Simulation summary

## Co₆Ta₂B [#225]
revTPSS results
net spin moment: 0.11 Bohr magnetons per atom

## BeCd₃Te₄ [#121]
HSE06 results
net spin moment: 0.00 Bohr magnetons per atom